DFT results

SevenNet-0 (machine-learned potential) run on TiNi2B (space group Fm-3m) (remark: without LO-TO splitting) finished: highest zone-center phonon = 265 cm⁻¹